Calculated properties

Formula  Case  Method  Remark  Tensile (+) or compressive (−) surface stress along the cell's 5.18 Å axis [N/m]  Surface stress component perpendicular to the 5.18 Å axis (positive in tension) [N/m]  Magnitude of the surface stress fxy (x along the 5.18 Å cell edge) [N/m]
free-standing (1̄01) slab of monoclinic (P21/c) HfO₂ with 12 cation layers  bare  r²SCAN+rVV10  not checked against measurements  -2.06  5.57  0.01